DFT results

[HSE06] chalcopyrite silver aluminum selenide in I-42d, under biaxial strain of -0.5% in the (001) plane: strain along the (001) plane normal = 0.702 %
[HSE06] TlAlPo2 in I4/mcm, under biaxial strain of +4.5% in the (001) plane: strain along the (001) plane normal = -2.084 %
[r2SCAN] tetragonal CsAuBr3 perovskite in I4/mmm, -2.4% biaxial strain in the (001) plane: strain along the (001) plane normal = 0.784 %
[r2SCAN] Zr3Co2Cu in P4/mmm, under biaxial strain of +1% in the (001) plane: strain along the (001) plane normal = -1.076 %